{"compound": "V₂AuC", "space_group": "R3̄m, no. 166", "method": "r2SCAN+SOC", "calculated bandgap [eV]": 0.00}